Computed values

At the r2SCAN meta-GGA level, ZrNbRu$_{2}$(111) (space group Fm$\bar{3}$m) shows a work function of 3.24 eV.